First-principles data

gas-phase dissociative electron attachment e⁻ + SnCl2(NHMe2) → SnCl2⁻ + HNMe2
functional: r2SCAN-D4//ωB97X-D3(BJ)
remark: not checked against measurements
thermochemical threshold at 0 K: -0.48 eV

gas-phase reaction e + WF2Cl2 → WFCl2 + F⁺ + 2e
functional: CCSD(T)//ωB97X-D3(BJ)
remark: not checked against measurements
thermochemical threshold at 0 K: 22.26 eV